Calculated properties

crystal & symmetry & case & functional & remark & binding energy of one added H atom [eV] & volume that one added H atom takes up [Å³] & change of the cell's net moment with one H atom added [μB] \\
\hline
La$_2$TbAl$_6$ & P6/mmm & H interstitial defect & r²SCAN & 4f moments left out & 0.43 & -0.6 & 0.00 \\
LiSiBS4 & I-4 & interstitial H & r²SCAN & - & -1.41 & 16.2 & 1 \\